First-principles data

r2SCAN+rVV10 predicts that the reaction H* + H* → H2(g) (recombinative desorption) at neighbouring atoms of two dimers in one row (Si-H and Ge-H) on otherwise clean Si0.5Ge0.5(001)-2×1, strained to the lattice of Si (−2.0%) (2.36 nm² cell) (remark: not checked against measurements; includes a rearrangement after desorption; one random arrangement of the alloy) has a desorption energy of the gas-phase product of -0.22 eV.

r2SCAN+rVV10 predicts that the reaction GeH4(g) + Cl* → GeH3* + HCl(g) (exchange with a surface group; the two bonds swap partners) at a surface Si atom on Si(001)-(2×1):Cl (lateral cell area of 2.36 nm²) (remark: not checked against measurements; includes a rearrangement after desorption) has a desorption energy of the gas-phase product of -0.12 eV.

RPBE//r2SCAN+rVV10 predicts that the etch step (*NH)(*O)2SiF + HF(g) + NH3(g) → (*NH)(*O)SiF2 + *OH + NH3(g) (HF breaking the Si-O back bond, with NH3 as the proton's relay; NH in place of one of the site's O neighbours) on hydroxylated (101) face of α-cristobalite (SiO2) bearing 4.9 Q³ silanols per nm² (1.63 nm² slab model) (remark: not checked against measurements; a better way to the gas may need less) has a desorption energy E_des of the volatile product of 0.18 eV.

RPBE//r2SCAN+rVV10 predicts that the etch step (*N)2SiF2 + HF(g) + H2O(g) → (*N)SiF3 + *NH + H2O(g) (HF breaking the Si-N back bond, with H2O as the proton's relay; once the site has reacted with 1 HF) on amorphous Si3N4 with 4.3 NH2 and 4.3 NH per nm² (at the Si that starts bonded to F at 1.59, F at 1.61, N at 1.73 and N at 1.75 Å, whose 1.73 Å bond breaks, 1.16 nm² cell) (remark: not checked against measurements; a better way to the gas may need less; its edge-sharing tetrahedra may be unusually reactive; one patch of a glass that a learned potential made; one site of one small amorphous model; the surface is metastable, as it has a lower form) has a desorption energy E_des of the volatile product of 0.20 eV.

HSE06-D3(BJ)//r2SCAN+rVV10 predicts that the reaction H* + H* → H2(g) (recombinative desorption) at neighbouring atoms of two dimers in one row (Si-H and Si-H) on H-passivated Si(001)-(2×1) with one As atom immediately below the reaction site (lateral cell area of 2.36 nm²) (remark: not checked against measurements) has a desorption energy of the gas-phase product of 0.07 eV.

HSE06-D3(BJ)//r2SCAN+rVV10 predicts that the reaction O-H* + Hf(NEt2)4 → O-Hf(NEt2)3* + HNEt2 (first ligand exchange) on hydroxylated α-Al2O3(0001), with 15.3 bridging OH per nm² (1.37 nm² cell) (remark: not checked against measurements; includes a rearrangement after desorption; other bonds change too) has a desorption energy of the gas-phase product of -1.18 eV.

r2SCAN+rVV10 gives the etch step *OH + *OH → *O + H2O(g) (H2O forming from OH and a neighbouring OH; once the site has reacted with 2 HCl) on clean NiO(100) (A = 1.38 nm² per surface cell) (remark: not checked against measurements; no Hubbard U) a desorption energy of the volatile product of 0.04 eV.

HSE06-D3(BJ)//r2SCAN+rVV10 predicts that the reaction GeH4(g) + Cl* → H* + GeH3Cl(g) (exchange with a surface group; the two bonds swap partners) at a surface Ge atom on Cl-covered Ge(110) (1.36 nm² cell) (remark: not checked against measurements; includes a rearrangement after desorption; includes the strain of a crowded layer) has a desorption energy of the gas-phase product of -1.15 eV.

rev-vdW-DF2//r2SCAN+rVV10 gives the etch step *Ti + *OH + HCl(g) → *Ti-Cl + H2O(g) (HCl turning OH into H2O; once the site has reacted with 1 HCl) on clean TiO2(110) (rutile) (A = 1.15 nm² per surface cell) (remark: not checked against measurements; a better way to the gas may need less; sensitive to the slab's thickness) a desorption energy of the volatile product of 1.65 eV.